DFT results

According to optB88-vdW, HfTi3AlN3 [P-6m2, #187] has an enthalpy of formation of -1.77 eV/atom.

At the r2SCAN meta-GGA level, ordered In0.5Al1.5O3 [R3, #146] (remark: doubtful: it includes the strain energy of another functional's geometry) shows an enthalpy of formation of -2.94 eV/atom.

Measurements on AgCl (Fm-3m) find a formation enthalpy of -127 kJ/mol (298 K). At the r2SCAN meta-GGA level, TlI-type silver chloride shows an enthalpy of formation of -0.61 eV/atom.

At the DFT (PBEsol) level, Ni2AgCuPd2 [Amm2] shows an enthalpy of formation of 0.36 eV/atom.

According to PET-OMat-S (machine-learned potential), Ni4AuCuSn2 [R-3m, #166] has an enthalpy of formation of -0.12 eV/atom.

At the DFT (PBEsol) level, CoCaCr4O8 [F-43m] (remark: not the ground state) shows an enthalpy of formation of -1.95 eV/atom.

At the DFT-LDA level, GaAl2BP4 [Cm] (remark: doubtful: it includes the strain energy of another functional's geometry) shows an enthalpy of formation of -0.34 eV/atom.

At the DFT (PBE) level, Dy3V3In [P2_1/m, #11] shows an enthalpy of formation of 0.22 eV/atom.

According to r2SCAN meta-GGA, CoCu [P-6m2] has an enthalpy of formation of 0.11 eV/atom.

At the DFT (PBE) level, NbFe2As12 [C2/c, #15] shows an enthalpy of formation of -0.17 eV/atom.

According to SevenNet-l3i5 (machine-learned potential), CdZn2O3 [Imm2, #44] has an enthalpy of formation of -1.28 eV/atom.

According to r2SCAN meta-GGA, IrPdNi2Si4 [Pm, #6] (remark: doubtful: it includes the strain energy of another functional's geometry) has an enthalpy of formation of -0.54 eV/atom.

According to DFT-LDA, CdSnO2 [P4mm] has an enthalpy of formation of -1.25 eV/atom.

According to DFT-LDA, MnPtSb [F-43m, #216] has an enthalpy of formation of -0.07 eV/atom.

At the LAK level, Ta3VC4 [P2_1/m, #11] (remark: doubtful: it includes the strain energy of another functional's geometry) shows an enthalpy of formation of -0.59 eV/atom.

At the r2SCAN meta-GGA level, an isolated sheet of GeSc2Se2Te2 (remark: doubtful: it includes the strain energy of another functional's geometry) shows an enthalpy of formation of -1.20 eV/atom.